Computed values

DFT-HSE06 gives a Ga dangling bond (backed by three N) with added H near the interface of Si3N4 on the polar faces of GaN (0.6 Å into the GaN from interface 1, the Ga face, (0001), of GaN against Si3N4) (remark: one site in one model; shallow levels aren't counted; a lower structure may be missing; the passivant doesn't stay bonded at the defect; a form with H as a separate proton is probably lower; the defect moves or rebonds away from this site) a most stable defect charge state with the Fermi energy at the valence-band maximum of GaN of 0.00 e and a most stable defect charge when the Fermi energy is at the bottom of the GaN conduction band of -2 e.

DFT-HSE06 gives O on N's site with added H near the interface of Al2O3 on GaN(0001) (6.2 Å into the GaN from interface 2, the N face, (000-1), of GaN against Al2O3) (remark: one site in one model; shallow levels aren't counted; the passivant doesn't stay bonded at the defect) a most stable defect charge state with the Fermi energy at the valence-band maximum of GaN of 2 e and a most stable defect charge when the Fermi energy is at the bottom of the GaN conduction band of 0.00 e.